Computed values

Q: What does DFT (r2SCAN) give for the (011) facet of barium aluminum germanide Ba3Al2Ge2 (Immm) (outermost layer Ba, subsurface Ba and Ge and, on the other side, outermost layer Ba, subsurface Ge)?
A: The average surface formation energy is 0.78 J m-2 and the directionally averaged mean tensile surface stress f is 0.7 N/m.

Q: What does DFT (r2SCAN) give for the (111) surface of NdHO (P4/nmm) (ending in H2O2 over 4 Nd and, on the other side, ending in Nd over Nd2H4O4)?
A: The average surface formation energy is 1.07 J m-2 and the directionally averaged mean tensile surface stress f is 0.1 N/m.

Q: What does r²SCAN+rVV10 give for the (111) surface of Cu3TaTe4 (P-43m) (ending in Ta over Te and, on the other side, ending in 3 Cu over 3 Te)?
A: The average surface formation energy is 0.76 J m-2 and the directionally averaged mean tensile surface stress f is 0.1 N/m.

Q: What does r²SCAN+rVV10 give for the (01-12) facet of chromium tin selenide CrSn3Se6 (R3) (outermost layer a half layer of Se, subsurface Se and Se and, on the other side, outermost layer a half layer of Se, subsurface Se and Sn)?
A: The average surface formation energy is 0.49 J m-2 and the directionally averaged mean tensile surface stress f is 0.2 N/m.

Q: What does DFT (r2SCAN) give for a (101)-oriented intermetallic TiW7 surface (P4/mmm) (outermost layer TiW, subsurface 2 W and, on the other side, outermost layer 2 W, subsurface 2 W and 2 W)?
A: The average surface formation energy is 3.74 J m-2 and the directionally averaged mean tensile surface stress f is 1.9 N/m.

Q: What does r²SCAN+rVV10 give for a (20-1)-oriented Sc5AsTe5 surface (C2/m) (outermost layer Sc, subsurface 3 Te and, on the other side, outermost layer Sc3AsTe2, subsurface Sc)?
A: The average surface formation energy is 0.62 J m-2 and the directionally averaged mean tensile surface stress f is 1.2 N/m.

Q: What does DFT (r2SCAN) give for a (001)-oriented Ti5CN4 surface (Immm) (outermost layer a half layer of TiN, subsurface TiN, TiN and TiC and, on the other side, outermost layer a half layer of TiN, subsurface TiN and TiC)?
A: The average surface formation energy is 2.21 J m-2 and the directionally averaged mean tensile surface stress f is 1.9 N/m.

Q: What does r²SCAN+rVV10 give for the (210) facet of indium aluminum arsenide In3AlAs4 (P-43m) (outermost layer As, subsurface 2 In and, on the other side, outermost layer As, subsurface InAl)?
A: The average surface formation energy is 0.97 J m-2 and the directionally averaged mean tensile surface stress f is 1.5 N/m.

Task: estimate the r²SCAN+rVV10 result for a (101)-oriented Ca4Sb2S surface (I-42d) (outermost layer a half layer of Sb, subsurface Ca).
Answer: average surface formation energy 0.85 J m-2, E − E_VBM of occupied surface states 0.46 eV, energy of the lowest unoccupied surface state below the CBM 0.77 eV and directionally averaged mean tensile surface stress f -0.5 N/m

Q: What does DFT (r2SCAN) give for a (110)-oriented intermetallic SrCu4Sn2 surface (I4/mcm) (outermost layer 2 Sr, subsurface Sn and, on the other side, outermost layer Sn, subsurface 2 Cu)?
A: The average surface formation energy is 1.04 J m-2 and the directionally averaged mean tensile surface stress f is 0.1 N/m.

Q: What does r²SCAN+rVV10 give for a (10-1)-oriented La4GeBiTe2 surface (P2/m) (outermost layer La, subsurface BiTe and, on the other side, outermost layer La2GeTe, subsurface La)?
A: The average surface formation energy is 0.66 J m-2 and the directionally averaged mean tensile surface stress f is 0.9 N/m.

Q: What does DFT (r2SCAN) give for the (11-1) surface of CuGaTeS (Cc) (ending in Cu over S and, on the other side, ending in Te over Ga)?
A: The average surface formation energy is 0.42 J m-2 and the directionally averaged mean tensile surface stress f is 0.0 N/m.